## HfSTe, sheet, two layers, turned 180°, Te over S
MS2 results
remark: doubtful
workfunction: 4.89 eV

## TiSe2, sheet, two layers, turned 180°, Se over Se
optB88-vdW results
workfunction: 5.69 eV

## carbon, freestanding sheet, two layers, parallel, C over C
rev-vdW-DF2 results
workfunction: 4.41 eV

## SnSeTe, freestanding sheet, two layers, parallel, Te over Te
LDA results
remark: doubtful
workfunction: 5.61 eV